{"formula": "gaseous Si(NMe2)3(OEt)", "case": "name: tris(dimethylamino)(ethoxy)silane", "xc": "ωB97X-D3(BJ)", "zero-point vibrational energy [eV]": 8.790}
{"formula": "gaseous La(SiH3)3⁻", "case": "doublet, anion of: tris(silyl)lanthanum", "xc": "ωB97X-D3(BJ)", "zero-point vibrational energy [eV]": 1.825}
{"formula": "gaseous AsH2(NHtBu)⁺", "case": "doublet, cation of: (tert-butylamino)arsine", "xc": "ωB97X-D3(BJ)", "remark": "the ion is at best metastable", "zero-point vibrational energy [eV]": 4.217}
{"formula": "gaseous Zn(NHMe)2", "case": "name: bis(methylamido)zinc", "xc": "ωB97X-D3(BJ)", "zero-point vibrational energy [eV]": 2.912}
{"formula": "gaseous WF6(NMe3)⁻", "case": "doublet, in loosely held pieces, anion of: hexafluoro(trimethylamine)tungsten", "xc": "ωB97X-D3(BJ)", "zero-point vibrational energy [eV]": 3.628}
{"formula": "gaseous SnMe2Br⁻", "case": "singlet, anion of: bromodimethyltin", "xc": "ωB97X-D3(BJ)", "zero-point vibrational energy [eV]": 1.930}
{"formula": "gaseous RuF2(NH2)⁺", "case": "triplet, cation of: amidodifluororuthenium", "xc": "ωB97X-D3(BJ)", "zero-point vibrational energy [eV]": 0.851, "min. harmonic vib. freq. [cm^-1]": 162, "highest harmonic frequency [cm^-1]": 3563}
{"formula": "gaseous MoO2F2", "case": "name: difluorodioxomolybdenum", "xc": "ωB97X-D3(BJ)", "zero-point vibrational energy [eV]": 0.311, "min. harmonic vib. freq. [cm^-1]": 190, "highest harmonic frequency [cm^-1]": 1120}
{"formula": "gaseous SiOF(OH)⁻", "case": "doublet, anion of: fluoro(hydroxo)oxosilicon", "xc": "ωB97X-D3(BJ)", "zero-point vibrational energy [eV]": 0.536, "min. harmonic vib. freq. [cm^-1]": 216, "highest harmonic frequency [cm^-1]": 3873}
{"formula": "gaseous GaH3(py)", "case": "name: trihydrido(pyridine)gallium", "xc": "ωB97X-D3(BJ)", "zero-point vibrational energy [eV]": 3.057}
{"formula": "gaseous AlF2Br", "case": "name: bromodifluoroaluminium", "xc": "ωB97X-D3(BJ)", "zero-point vibrational energy [eV]": 0.174}
{"formula": "gaseous ZrCl3(OtBu)", "case": "name: (tert-butoxo)trichlorozirconium", "xc": "ωB97X-D3(BJ)", "zero-point vibrational energy [eV]": 3.543}
{"formula": "gaseous Zr(NEtMe)3", "case": "name: tris(ethylmethylamido)zirconium", "xc": "ωB97X-D3(BJ)", "zero-point vibrational energy [eV]": 9.012}
{"formula": "gaseous GeF4(thf)⁻", "case": "doublet, in loosely held pieces, anion of: tetrafluoro(tetrahydrofuran)germanium", "xc": "ωB97X-D3(BJ)", "zero-point vibrational energy [eV]": 3.451}
{"formula": "gaseous Ti(CH2SiMe3)Cl3⁺", "case": "doublet, cation of: trichloro(trimethylsilylmethyl)titanium", "xc": "ωB97X-D3(BJ)", "remark": "the ion is at best metastable", "zero-point vibrational energy [eV]": 3.848}
{"formula": "gaseous MgF(NH2)", "case": "name: amidofluoromagnesium", "xc": "ωB97X-D3(BJ)", "zero-point vibrational energy [eV]": 0.707, "min. harmonic vib. freq. [cm^-1]": 145, "highest harmonic frequency [cm^-1]": 3672}
{"formula": "gaseous NbF5(PH3)", "case": "name: pentafluoro(phosphine)niobium", "xc": "ωB97X-D3(BJ)", "zero-point vibrational energy [eV]": 1.057}
{"formula": "gaseous SrMe2⁻", "case": "doublet, anion of: dimethylstrontium", "xc": "ωB97X-D3(BJ)", "zero-point vibrational energy [eV]": 1.729}
{"formula": "gaseous Ga(NHMe)⁺", "case": "doublet, cation of: (methylamido)gallium", "xc": "ωB97X-D3(BJ)", "zero-point vibrational energy [eV]": 1.389, "min. harmonic vib. freq. [cm^-1]": 121, "highest harmonic frequency [cm^-1]": 3476}
{"formula": "gaseous Ga(CF3)2⁺", "case": "singlet, cation of: bis(trifluoromethyl)gallium", "xc": "ωB97X-D3(BJ)", "zero-point vibrational energy [eV]": 0.757}
{"formula": "gaseous [(ZnBr2)2]⁺", "case": "doublet, cation of: zinc dibromide dimer", "xc": "ωB97X-D3(BJ)", "zero-point vibrational energy [eV]": 0.108, "min. harmonic vib. freq. [cm^-1]": 14, "highest harmonic frequency [cm^-1]": 370}
{"formula": "gaseous GeMeBr2⁺", "case": "singlet, cation of: dibromo(methyl)germanium", "xc": "ωB97X-D3(BJ)", "zero-point vibrational energy [eV]": 1.058, "min. harmonic vib. freq. [cm^-1]": 27, "highest harmonic frequency [cm^-1]": 3200}
{"formula": "gaseous SiCpMe", "case": "name: (cyclopentadienyl)(methyl)silicon", "xc": "ωB97X-D3(BJ)", "zero-point vibrational energy [eV]": 3.282}
{"formula": "gaseous SiBr3I⁺", "case": "doublet, cation of: tribromoiodosilane", "xc": "ωB97X-D3(BJ)", "zero-point vibrational energy [eV]": 0.138, "min. harmonic vib. freq. [cm^-1]": 67, "highest harmonic frequency [cm^-1]": 584}